DFT results

* LiLaC (P4/mmm, #123): r2SCAN+rVV10 density 4.35 g/cm^3, formation energy ΔE_cp relative to the most competing phases 384 meV atom⁻¹, atomisation energy per atom 4.33 eV atom⁻¹, N(E_F) 0.69 per eV per atom